Calculations on RuLaSr2O6 (P4/mmm) (using the Sr2ScRuO6 cell parameters) with DFT (r2SCAN) yield an electronic DOS in a window of about ±0.2 eV centered on the Fermi energy of 0.653 states/eV per atom.
Calculations on Ti3S4Te2 (P-3m1) with r²SCAN+D3(BJ) yield a volume of 21.6 Å^3/atom.